## BaPbCoGe2 [I4mm], lattice fixed to that of BaPbRhGe2
DFT (LDA) results
electronic density of states near the Fermi level (within about 0.2 eV): 0.579 states/eV per atom

## Mn5Ga [Cmmm]
DFT (LDA) results
electronic density of states near the Fermi level (within about 0.2 eV): 1.159 states/eV per atom
spin polarization around the Fermi energy: 35.86 %
largest local spin magnetic moment μ_spin: 2.285 μ_B

## AgNi2VS4 [P-42m], under biaxial strain of +2% in the (001) plane
DFT (r2SCAN) results
electronic density of states near the Fermi level (within about 0.2 eV): 0.477 states/eV per atom
spin polarization around the Fermi energy: -94.65 %
largest local spin magnetic moment μ_spin: 0.735 μ_B

## Hf3V2C2N3 [R3m]
DFT (PBEsol) results
electronic density of states near the Fermi level (within about 0.2 eV): 0.393 states/eV per atom

## WAs2 [I4/mcm]
SCAN results
electronic density of states near the Fermi level (within about 0.2 eV): 0.510 states/eV per atom

## AuZn2 [Immm], lattice fixed to that of AuAg2
LDA (VWN) results
electronic density of states near the Fermi level (within about 0.2 eV): 0.282 states/eV per atom

## Pd3TeSSe4 [P3m1], under biaxial strain of +1% in the (0001) plane
r2SCAN+D3(BJ) results
electronic density of states near the Fermi level (within about 0.2 eV): 0.418 states/eV per atom
E_strained − E_unstrained: 1.801 meV per atom
⟨σ_∥⟩ (tension positive): 1.451 GPa

## Ti3Nb2Ru3 [Cmmm], under +4.5% shear between [010] and [100]
vdW-DF-cx results
electronic density of states near the Fermi level (within about 0.2 eV): 0.728 states/eV per atom

## molybdenum diphosphide [C2/m], +2.4% [001] uniaxial strain, lateral dimensions fixed
rev-vdW-DF2 results
electronic density of states near the Fermi level (within about 0.2 eV): 0.242 states/eV per atom

## Ti5IrGa2 [I4/mmm]
DFT (r2SCAN) results
electronic density of states near the Fermi level (within about 0.2 eV): 0.622 states/eV per atom
modulus of rigidity (Hill average): 69.39 GPa
VRH Young's modulus: 180.5 GPa
c11: 254.0 GPa
c12: 97.96 GPa
c13: 118.2 GPa

## CoAgSn6 [R-3]
rev-vdW-DF2 results
electronic density of states near the Fermi level (within about 0.2 eV): 0.494 states/eV per atom

## Zr4SnC2Se [P-6m2], -2.25% biaxial strain in the (0001) plane
DFT (PBEsol) results
electronic density of states near the Fermi level (within about 0.2 eV): 0.296 states/eV per atom
E_strained − E_unstrained: 14.72 meV per atom
⟨σ_∥⟩ (tension positive): -6.630 GPa

## BaLi2Ga [R-3m], lattice fixed to that of BaCu2Ga
DFT (PBEsol) results
electronic density of states near the Fermi level (within about 0.2 eV): 0.629 states/eV per atom
avg. Fermi velocity v_F: 4.315 10⁵ m/s

## Au2CoSn [F-43m]
optB88-vdW+SOC results
electronic density of states near the Fermi level (within about 0.2 eV): 0.876 states/eV per atom
largest local spin magnetic moment μ_spin: 1.079 μ_B
max. abs. orbital moment on a single atom: 0.136 μ_B

## Ta4GaGeC2 [P-6m2], lattice fixed to that of V4GaGeC2
DFT (PBEsol) results
electronic density of states near the Fermi level (within about 0.2 eV): 0.286 states/eV per atom

## Fe3Ni [P2/m], +2% [100] uniaxial strain, lateral dimensions fixed
PBEsol+SOC results
electronic density of states near the Fermi level (within about 0.2 eV): 0.963 states/eV per atom
largest local spin magnetic moment μ_spin: 2.498 μ_B
max. abs. orbital moment on a single atom: 0.051 μ_B

## Co2GaGe [Fm-3m]
rSCAN results
electronic density of states near the Fermi level (within about 0.2 eV): 0.330 states/eV per atom
avg. Fermi velocity v_F: 6.141 10⁵ m/s
spin polarization around the Fermi energy: 21.59 %
largest local spin magnetic moment μ_spin: 0.797 μ_B

## CrAu3 [Pm-3m]
DFT (r2SCAN) results
electronic density of states near the Fermi level (within about 0.2 eV): 0.336 states/eV per atom
avg. Fermi velocity v_F: 6.788 10⁵ m/s
spin polarization around the Fermi energy: -15.38 %
modulus of rigidity (Hill average): 24.86 GPa
VRH Young's modulus: 70.36 GPa
c11: 160.5 GPa

## AgCuZn4 [C2/m]
rev-vdW-DF2 results
electronic density of states near the Fermi level (within about 0.2 eV): 0.209 states/eV per atom

## Mg2ZnAl2 [P2/m]
HSEsol+SOC results
remark: doubtful
electronic density of states near the Fermi level (within about 0.2 eV): 0.298 states/eV per atom

## HfVNb2N2 [Amm2]
DFT (PBEsol) results
electronic density of states near the Fermi level (within about 0.2 eV): 0.730 states/eV per atom

## SrGaBi2 [P4/mmm]
TM results
electronic density of states near the Fermi level (within about 0.2 eV): 0.357 states/eV per atom
avg. Fermi velocity v_F: 8.543 10⁵ m/s

## PtAl4Ge [P4/mmm]
BEEF-vdW results
electronic density of states near the Fermi level (within about 0.2 eV): 0.244 states/eV per atom

## Mg2Ni3Si Laves phase, -1% [0001] uniaxial strain
DFT (PBEsol) results
electronic density of states near the Fermi level (within about 0.2 eV): 0.378 states/eV per atom
E_strained − E_unstrained: 1.015 meV per atom
longitudinal stress in uniaxial tension (+) or compression (−): -2.499 GPa